Calculated properties

Compound	Case	Method	Remark	Result
Ag on Zr's site in amorphous Cu50Zr50	mean over sites	r2SCAN	not checked against measurements; a learned potential made the glass; only 1 site gave a value; sites were chosen for an easy hop of the host's atom	vacancy binding energy, E_b, with a neighbouring Zr vacancy (positive if attractive) -0.05 eV; migration energy for exchange with a neighbouring Zr vacancy 0.61 eV
Mo at an Zr site in a-Ni50Zr50	site-averaged	PBEsol on r²SCAN geometries	not checked against measurements; a learned potential made the glass; only 1 site gave a value; sites were chosen for an easy hop of the host's atom	vacancy binding energy, E_b, with a neighbouring Zr vacancy (positive if attractive) -0.13 eV; migration energy for exchange with a neighbouring Zr vacancy 0.94 eV
Sb at an Zr site in a-Zr61Ni39	site-averaged	RPBE on r²SCAN geometries	not checked against measurements; a learned potential made the glass; only 1 site gave a value; sites were chosen for an easy hop of the host's atom	vacancy binding energy, E_b, with a neighbouring Zr vacancy (positive if attractive) 0.26 eV; migration energy for exchange with a neighbouring Zr vacancy 0.50 eV
Ru at an Zr site in a-Ni50Zr50	site-averaged	RPBE on r²SCAN geometries	not checked against measurements; a learned potential made the glass; only 1 site gave a value; sites were chosen for an easy hop of the host's atom	vacancy binding energy, E_b, with a neighbouring Zr vacancy (positive if attractive) -0.15 eV; migration energy for exchange with a neighbouring Zr vacancy 0.92 eV
Mo at an Zr site in a-Ru50Zr50	site-averaged	PBEsol on r²SCAN geometries	not checked against measurements; a learned potential made the glass; only 1 site gave a value; sites were chosen for an easy hop of the host's atom	vacancy binding energy, E_b, with a neighbouring Zr vacancy (positive if attractive) -0.14 eV; migration energy for exchange with a neighbouring Zr vacancy 0.62 eV
Al on Zr's site in amorphous Zr41Si11N48	mean over sites	PBEsol on r²SCAN geometries	not checked against measurements; a learned potential made the glass; sites were chosen for an easy hop of the host's atom	vacancy binding energy, E_b, with a neighbouring Zr vacancy (positive if attractive) -0.34 eV; migration energy for exchange with a neighbouring Zr vacancy 1.18 eV; vacancy-hop activation energy relative to Zr self-diffusion (migration barrier difference minus binding energy) -0.52 eV